We ran r2SCAN on cobalt aluminide (space group Pm3̄m) (biaxial tension, εxx = εyy, σzz = 0, z ⊥ (111)) (remark: run without spin, though a magnetic state lies lower at the highest stress) and found that its shortest Al-Al distance (among the unstrained crystal's neighbours, at the highest stress) is 3.17 Å and its longest Al-Al distance (among the unstrained crystal's neighbours, at the highest stress) is 3.17 Å.

When scandium trialuminide (space group Pm3̄m) (L1₂, sheared along [1̄1̄2] on (111), normal and other shear stresses relaxed) is calculated with r2SCAN (remark: past the first instability in r2SCAN), the shortest Al-Al distance (among the unstrained crystal's neighbours, at the highest stress) is 2.73 Å, the longest Al-Al distance (among the unstrained crystal's neighbours, at the highest stress) is 3.33 Å, the shortest Al-Sc distance (among the unstrained crystal's neighbours, at the highest stress) is 2.73 Å and the longest Al-Sc distance (among the unstrained crystal's neighbours, at the highest stress) is 3.33 Å.